crystal  system  theory  remark  ¹¹⁵In quadrupolar coupling constant C_Q [MHz]  EFG asymmetry parameter η
amorphous InGaZnO4 (cooled at 270 K/ps)  In atom (bonded to 5 O; 3.98 Å from the defect) at an O vacancy holding one H (charge +1; as H on metal; the missing O was bonded to 2 In and 1 Zn; nearest metals Zn at 1.9 Å, In at 2.1 Å, In at 2.3 Å, Ga at 3.2 Å and Ga at 3.3 Å)  r2SCAN meta-GGA  such values missed their lab check, which had only other elements; a learned potential made the glass  194  0.71